one V atom on a free-standing pristine MoSe2 monolayer with the trigonal prismatic 1H structure, at its deepest site / r2SCAN+rVV10 / out-of-plane distance from the center plane of the sheet 0.00 Å / Bader charge of V 1.08 e / Hirshfeld spin population of V, N↑ − N↓ 0.07 μ_B / N↑ − N↓ 1 μ_B / d_min(V–Mo) 2.34 Å / d_min(V–Se) 2.48 Å
Zn and Si co-doped wurtzite GaN (16.7% and 16.7% of cation sites, respectively), (0001) film at +2% biaxial strain, one quasi-random Ga32Zn8Si8N48 cell / PBEsol (remark: not checked against measurements) / k_t^2 2.7 %
bare Ta(110) surface, O atom (bonded to H and C, and to 2 Ta of the surface) of intact adsorbed MeOH, coverage 0.81 per nm² / r2SCAN on r2SCAN+rVV10 geometries (remark: at best metastable, as a reacted form is lower) / ground-state partial charge on O from Bader analysis -1.34 e / net Bader charge of the core-ionized oxygen atom, core-hole charge included -0.99 e / core-hole-induced increase in the adsorbate's Bader electron count (overestimates CT) 0.62
pristine Co(0001), reaction [C2H5O]* + Hf(NMe2)4 → NMe2* + [C2H5O]Hf(NMe2)3 (Hf(NMe2)4 = tetrakis(dimethylamido)hafnium) at a full inhibitor layer of ethanol (bound by EtOH → C2H5O* + ½ H2; 5.4 per nm²), less one molecule per cell,, 1.47 nm² cell / r2SCAN+rVV10 (remark: not checked against measurements; the reference layer relaxed to a lower form) / energy of the separated products relative to the separated reactants -0.11 eV
IrAl (Pm-3m), free-standing 2.96 nm thick (110) film, 14 atomic layers, 300 K, current along [1-10] / PBEsol + non-self-consistent spin-orbit coupling on rescaled r2SCAN geometries (remark: not checked against measurements) / width-normalized ballistic conductance 9.51 G₀/nm / ballistic conductance per unit cross-sectional area 0.249 ×10¹⁵ S/m² / conductance per unit cross section relative to bulk in the ballistic limit 0.812 / (σ/τ)/(σ/τ)_bulk at equal constant τ 0.637
β-Si3N4(0001) with 6.0 NH2 and 6.0 NH per nm², Ru atom (in C5H5Ru; bonded to 5 C, and to 2 N of the surface) of the adsorbed product of the step N-H* + RuCp2 → N-Ru(C5H5)* + CpH, coverage 0.67 per nm² / r2SCAN on r2SCAN+rVV10 geometries (remark: the product may have lower forms) / ground-state partial charge on Ru from Bader analysis 0.67 e / net Bader charge of the core-ionized ruthenium atom, core-hole charge included 0.49 e / core-hole-induced increase in the adsorbate's Bader electron count (overestimates CT) 0.51
amorphous form of InGaZnO4, O atom (bonded to 2 In and 1 Zn; 3.53 Å from the defect) at an O vacancy (charge 0; the missing O was bonded to 3 In and 1 Ga; nearest metals In at 1.7 Å, In at 2.2 Å, Ga at 2.2 Å, In at 2.3 Å and Ga at 3.5 Å) / r2SCAN (remark: not checked against measurements; a learned potential made the glass; it may ionize in a larger cell; with the core hole its sign may differ) / initial-state O 1s core-level binding energy shift relative to the O average in the defect-free film -0.42 eV / initial-state chemical shift of the O 1s XPS binding energy from the same atom's defect-free value -0.10 eV
L21 AgAuZn2 / r2SCAN (remark: not checked against measurements) / electron-phonon interaction constant lambda 0.454 / electron–phonon transport coupling parameter 0.490 / logarithmic mean phonon energy, ω_log 7.98 meV